Calculated properties

- CoLa₂NiO₆ (space group R3̄), +2.4% [112̄0]/[11̄00] shear strain: r²SCAN maximum atom-resolved spin moment 1.470 μB, strain energy Es 1.457 meV atom⁻¹, shear stress 1.731 GPa
- GeS₂ (space group I4̄2d), +1.5% (001) biaxial strain: r²SCAN lowest Γ-point phonon frequency excluding acoustic modes (imaginary reported as negative) 100.4 cm-1
- AuCd₂Ga (space group R3m): PBEsol (remark: without LO-TO splitting) highest-frequency Γ mode without LO–TO splitting 151 cm-1
- PbBi2SnO6 (space group R3): r²SCAN volume 15.7 Å^3/atom
- Hg₂SSe (space group P6₃mc): PET-OMAD-S (machine-learned potential) enthalpy of formation -0.19 eV/atom
- SSeTe₂Ti₂ (space group P3m1): HSE06+D3(BJ) DOS within ~0.2 eV of EF 0.276 states/eV per atom
- AuBiO₆Sr₂ (space group C2/m): r²SCAN (remark: without LO-TO splitting) highest-frequency Γ mode without LO–TO splitting 679 cm-1
- Gd₃K₂RbS₆ (space group C2/m): B1WC calculated E_gap 2.93 eV
- Hf₄SeTe₃ (space group I4mm): rVV10 B0 48 GPa
- MgHfBi (space group P4/nmm): r²SCAN (remark: without LO-TO splitting) highest-frequency Γ mode without LO–TO splitting 228 cm-1
- B₄MoSi (space group P6/mmm): PBEsol B0 200 GPa
- AuSbAs (space group P3m1): LDA volume 21.1 Å^3/atom